crystal; system; method; remark; binding energy of 3 H relative to free atoms (positive = bound), in charge state -1 before and after [eV]
a Si vacancy with added 3 H near the interface of Si3N4 on Si(001); 3.8 Å into the Si from interface 1; HSE06; "one site in one model; the defect moves or rebonds away from this site; includes a wider rearrangement of the stack; its rebonding leaves an atom further out short of a bond; not checked against measurements"; 8.55
Si vacancy with added 3 H near the interface of SiO2 on 4H-SiC(11-20); 2.3 Å into the 4H-SiC from interface 1; r2SCAN; "one site in one model; the defect moves or rebonds away from this site; not checked against measurements"; 11.97